Computed values

crystal; space group; system; functional; remark; electron-wind parameter K = ρZ_wind for I ∥ jump vector, counted negative when the wind drives the atom along the electron flow [μΩ cm]
HfSi; Pnma; single Hf self-diffusion hop by the vacancy mechanism, jump distance 3.33 Å, fractional displacement (-0.35, 0.5, 0.25); LAK + a wind-force scattering model; "the same calculation in r2SCAN missed its lab check; its sign is often wrong in transition metals"; -96
Al3Nb; I4/mmm; jump of one host Nb atom into a neighboring Nb vacancy, 3.83 Å jump with fractional vector -1, 0, 0, D022 structure; r2SCAN + a wind-force scattering model; "this method missed its lab check; the scattering model may not suit this case; may be far off, as the crystal has few carriers; another atom leaves its site on the way; its sign is often wrong in transition metals"; -354
Ta; Im-3m; hop of a single Zn impurity into an adjacent Ta vacancy, jump distance 2.86 Å, fractional displacement (0.5, 0.5, 0.5); RPBE + a wind-force scattering model; "the same calculation in r2SCAN missed its lab check; its sign is often wrong in transition metals"; 65
Al3Zr; I4/mmm; single Al self-diffusion hop by the vacancy mechanism, tI16 Al3Zr-type cell, initial site 4d (Al), final site 4e (Al), separation 2.93 Å, jump vector (-0.5, 0, 0.12) in units of the lattice vectors; PBEsol + a wind-force scattering model; "the same calculation in r2SCAN missed its lab check; the scattering model may not suit this case; its sign is often wrong in transition metals"; -65